Simulation summary

Task: estimate the r2SCAN+SOC result for a neutral V(Ga) center (site 1 of 2) in triclinic CaGa4 (P-1) (calculated in a cell of 25 atoms).
Answer: DOS within ~0.4 eV of E_F 0.250 states/eV per atom

Q: What does MS-B86bl give for a Ni(Co) center (next to 9 Co and 3 Ir) in rhombohedral IrCo2Ag (R-3m) (6.25% Ni-doped)?
A: The DOS within ~0.4 eV of E_F is 0.893 states/eV per atom, the spin polarization near the Fermi level is -39.93 %, the cell spin magnetic moment is 27.39 Bohr magnetons and the largest atomic spin magnetic moment is 1.865 Bohr magnetons.

Q: What does PBEsol give for a neutral Ag-on-Co antisite (next to 3 Ag, 8 Co and 1 Cu) in Co6AgCu (C2/m) (32-atom cell)?
A: The DOS within ~0.4 eV of E_F is 1.115 states/eV per atom, the spin polarization near the Fermi level is -70.87 %, the cell spin magnetic moment is 38.1 Bohr magnetons and the largest atomic spin magnetic moment is 1.710 Bohr magnetons.

Q: What does HSEsol give for cubic Pd7Au (Fm-3m)?
A: The DOS within ~0.4 eV of E_F is 1.138 states/eV per atom.

Task: estimate the mBEEF result for Ba3NbFe2O9 (P-3m1).
Answer: DOS within ~0.4 eV of E_F 0.144 states/eV per atom, spin polarization near the Fermi level 49.02 % and largest atomic spin magnetic moment 3.845 Bohr magnetons

Task: estimate the HSE06 result for tetragonal Sr2Ir2GaGe (P4mm).
Answer: DOS within ~0.4 eV of E_F 0.410 states/eV per atom

Q: What does r2SCAN give for a neutral V(Ga) center (site 3 of 4) in tetragonal Y2ScGa9 (P4/mmm) (calculated in a cell of 48 atoms)?
A: The DOS within ~0.4 eV of E_F is 0.353 states/eV per atom.

Q: What does LDA give for a Pb(Ag) center in orthorhombic Ba5Ag2Sn (Fmmm) (substitution level 1/8)?
A: The DOS within ~0.4 eV of E_F is 0.867 states/eV per atom.